DFT results

formula  case  method  remark  impurity segregation energy with respect to a substitutional lattice site in bulk NiAl (negative if bound) [eV]
Si-for-Ni substitution at the Σ9 (221)[1-10] STGB of CsCl-type NiAl  segregation site: most compressed Ni, boundary area per solute atom = 0.74 nm²  DFT (r2SCAN)  not checked against measurements  -1.71